First-principles data

According to DFT (r2SCAN), K3LiPtO4 [#15] has a conduction-band density-of-states effective mass of 20 mₑ, a Nc at 300 K of 2.3e+21 cm^-3, an energy of the next same-spin conduction band above the lowest conduction band of 0.09 eV, a valence-band hole effective mass of 21 mₑ, a hole density-of-states effective mass of 17 mₑ and a Nv at 300 K of 1.8e+21 cm^-3. At the DFT (r2SCAN) level, CuAg2Zn6 [#65] shows an electric field gradient (EFG) Vzz at copper nuclei of 2.80 ×10²¹ V/m², an electric field gradient asymmetry η at the copper nucleus of 0.13, a magnitude of the Cu quadrupole coupling constant of 14.9 MHz, a Cu NQR frequency ν_NQR (highest line) of 7.46 MHz, an electric field gradient (EFG) Vzz at silver nuclei of 1.86 ×10²¹ V/m² and an electric field gradient asymmetry η at the silver nucleus of 0.57. At the DFT (r2SCAN) level, Ti3Nb3Ge2 [R32] shows a bulk elastic modulus of 155 GPa. At the DFT (r2SCAN) level, Ba2IrPd3Sb4 [#115] shows an imaginary part of the interband dielectric function at 0.5 eV of 41, an imaginary part of the interband dielectric function at 0.75 eV of 37, an imaginary part of the interband dielectric function at 1 eV of 27, an imaginary part of the interband dielectric function at 1.25 eV of 23, an imaginary part of the interband dielectric function at 1.5 eV of 13 and an imaginary part of the interband dielectric function at 2 eV of 9.0. According to r²SCAN+rVV10, terbium tritelluride (TbTe3) [#63] has an imaginary part of the interband dielectric function at 3 eV of 7.8 and an imaginary part of the interband dielectric function at 5 eV of 11. According to r²SCAN+rVV10, Rb3As2Br9 [#164] has an in-plane (ab) hole effective mass of 2.4 mₑ and a mh* along c of 0.49 mₑ. According to DFT (r2SCAN), La4InN [Cmcm] has an average Bader charge of La of 0.91 e, an average Bader charge of In of -1.81 e and an average Bader charge of N of -1.84 e. At the DFT (r2SCAN) level, FeCoRuGe [#216] shows a bulk elastic modulus of 224 GPa.